formula; symmetry; case; method; remark; result
amorphous oxide of In and Zn in the atomic ratio 5:1; -; "O atom (bonded to 1 In and 3 Zn; 3.70 Å from the defect) at interstitial H (charge -1; as a hydroxyl; nearest metals Zn at 2.5 Å, In at 2.6 Å, In at 2.6 Å, In at 2.7 Å and In at 3.1 Å)"; DFT-r2SCAN; "such values missed their lab check; a learned potential made the glass; it may ionize in a larger cell; metals trap two of the electrons, and in HSE06 such forms are almost never as stable as charge +1; includes a lasting rearrangement of the glass"; "NQCC C_Q for ¹⁷O -1.45 MHz; asymmetry parameter η of the electric field gradient tensor 0.55"
gallium nitride; -; complex of Zn replacing Ga and Li replacing Ga, N↑ − N↓ equivalent to 1 μB at q = -2 and 0 μB at q = -3; DD-r²SCAN; the pair isn't bound at some charges; "(2-/3-) triple acceptor level above the valence band 2.30 eV; (2-/3-) triple acceptor level below the conduction band 1.39 eV"
amorphous In-Ga-Zn-O (In:Ga:Zn = 3:1:1); -; "O atom (of a hydroxyl; neighbours In at 2.13 Å (which has 5 O), In at 2.16 Å (5 O); H at 0.983 Å; 0.98 Å from the defect) at interstitial H (charge -1; as a hydroxyl; nearest metals In at 2.4 Å, In at 2.7 Å, In at 2.7 Å, In at 3.0 Å and Ga at 3.2 Å)"; DFT-r2SCAN; "such values missed their lab check; a learned potential made the glass; the structure isn't a minimum in HSE06; it may ionize in a larger cell; metals trap two of the electrons, and in HSE06 such forms are almost never as stable as charge +1"; "NQCC C_Q for ¹⁷O -5.15 MHz; asymmetry parameter η of the electric field gradient tensor 0.57"
Si(100)-(2×1), with one F on each dimer atom; -; "N atom (bonded to 2 C and Zr; one of 3 alike) of intact adsorbed Zr(NMe2)4, coverage 0.85 per nm²"; r²SCAN ΔSCF on r²SCAN+rVV10 geometries; "its lab check passed, but had no case like this; at best metastable, as a reacted form is lower"; E_B(N 1s) (adsorbate-free surface E_vac = 0, calibrated to one experimental line) 403.62 eV
F-precovered Ru(0001) (11.8 F per nm²) with adsorbed (CH3)3CNH2; -; simulation cell of 1.02 nm² in the surface plane; rev-vdW-DF2; -; "net charge of the adsorbed species by Bader analysis 0.40 e; adsorbate-induced work function change -1.01 eV; highest harmonic vibrational frequency of the adsorbate 3250 1/cm"
α-quartz SiO2; P3221; N on O's site next to interstitial F, net spin 1 μB at charge -1 and 0 μB at charge -2; DD-r²SCAN; "it has rearranged away from the named sites; the pair isn't bound at some charges; such values missed their lab check"; "vertical emission energy for radiative electron capture at charge state -1 1.39 eV; vertical defect-to-conduction-band transition energy, initial charge -2 5.60 eV; vertical emission energy for radiative hole capture at charge state -2 4.99 eV; vertical hole photoionization energy of the defect in charge state -1 9.19 eV"
the reaction RuCl2(CO)3* + H* → RuCl(CO)3* + HCl* on Al/Ru-terminated RuAl(110); -; -; harmonic transition-state theory on rev-vdW-DF2; "this method missed its lab check on barriers; the barrier may be too low, as DFT didn't follow the whole path; the saddle is mainly another motion than the bond's breaking"; "log10(k_f/s⁻¹) at 200 °C, per site at unit coverages -2.1; log10(k_f/s⁻¹) at 300 °C, per site at unit coverages 0.8; log10(k_f/s⁻¹) at 400 °C, per site at unit coverages 2.8; log10 of the site-normalized backward rate constant in s⁻¹ at unit coverages, 300 °C 8.2"
gaseous V(NtBu)Cl3⁺; -; doublet, cation of: (tert-butylimido)trichlorovanadium; ωB97X-D3(BJ); the ion is at best metastable; widest angle at vanadium between V–Cl and V–N bonds 107 °
polar Pca2₁ ZrO2 with cation-site fractions of 6.25% Sc and 6.25% V; -; zero stress, single Zr28Sc2V2O64 SQS, homogeneous polarization switching via Pbcm, O ions crossing the cation planes; DFT-PBEsol; "the same calculation in r2SCAN+rVV10 missed its lab check; real films switch at far lower fields"; "homogeneous-switching coercive field from the path's steepest slope, forward 11.2 MV/cm; ideal coercive field from the steepest point of the switching energy profile, backward 11.9 MV/cm"
monoclinic gallium oxide; -; complex of a vacant O site and S replacing O, charge +1, spin 1/2, on the O site with 3 Ga at a mean 1.91 Å and the O site with 3 Ga at a mean 1.91 Å, about C1 symmetry, nucleus: Ga with 3 O at 1.85 to 1.89 Å, with the most spin; r²SCAN on HSE06 geometries; "this charge is never the stable one; the isotropic part lacks core polarization; in a test radical the isotropic part was over 25% off the all-electron value"; "Fermi contact term for ⁶⁹Ga 2155 MHz; ⁶⁹Ga anisotropic hyperfine parameter b (A∥ = a + 2b) 62.4 MHz"
reaction of NbO(OH)2-NHNbO(OH)2 (a model cluster for the oxidized niobium nitride surface) with H2O2 in water that breaks the Nb–N bond without O–O cleavage; -; with 3 more explicit water molecules and 1 mol dm⁻³ etchant, entering group attaches to the metal first, not the most favourable route found; LC-ωPBE-D3(BJ)/SMD//B3LYP-D4; "this method missed its lab check; the metal has fewer neighbors than in many solids, so may react far more easily than its film; the metal may hold too few waters; ωB97M-V's barriers on metals are below measured ones; forms with a further bridge, which can be much lower, were left out"; largest free energy barrier at 25 °C measured from the reactants or any preceding minimum 47.3 kJ/mol
CH2CCH2 adsorbate on the Si termination of NiSi2(111) with an existing CH3 adlayer (5.2 CH3 nm⁻²); -; simulation cell of 1.15 nm² in the surface plane; optB88-vdW//rev-vdW-DF2; the same calculation in rev-vdW-DF2 missed its lab check on clean surfaces; "E_ad (negative = bound) -1.45 eV; shift in adsorption energy vs. the clean surface (positive if weaker) 0.54 eV"
Janus monolayer SiGeS2 of SnS type with Si–S in the top sublayer and Ge–S in the bottom sublayer; -; initialized with a polar distortion and relaxed; r²SCAN+rVV10; "not checked against measurements; another form is lower than the polar one"; "VBM at Γ relative to the vacuum level above -5.724 eV; conduction band edge E_c at 0.80 of the Γ–Y distance from the zone center, relative to the vacuum level on the upper side -4.009 eV"
hafnium diboride; P6/mmm; Sc replacing Hf, element-rich limits at μ_i = μ_i(pure element) or where a vacancy formation energy reaches zero, other compounds neglected; RPBE on r²SCAN geometries; "not checked against measurements; may not be converged with the cell's size"; "solution energy of Sc under Hf-rich conditions, relative to bulk Sc -0.05 eV; solution energy of Sc under B-rich conditions, relative to bulk Sc -2.98 eV"
amorphous oxide of In and Zn in the atomic ratio 2:1; -; "Zn atom (bonded to 4 O; 2.89 Å from the defect) at interstitial H (charge +1; as a hydroxyl; nearest metals In at 2.6 Å, In at 2.6 Å, In at 2.7 Å, Zn at 2.8 Å and Zn at 2.9 Å)"; DFT-r2SCAN; "such values missed their lab check; a learned potential made the glass"; "C_Q (e²qQ/h) of ⁶⁷Zn 28.8 MHz; asymmetry parameter η of the electric field gradient tensor 0.59"
cleavage of the Si-H bond in SiH2(OH)-H by aqueous F⁻; -; microsolvated by 3 extra waters, 1 mol/L etchant, associative route; ωB97M-V/C-PCM//B3LYP-D4; this method missed its lab check; "largest free energy barrier at 25 °C measured from the reactants or any preceding minimum 76.5 kJ/mol; log10 of the Eyring rate constant per bond (s⁻¹) at 25 °C and 1 M etchant -0.6"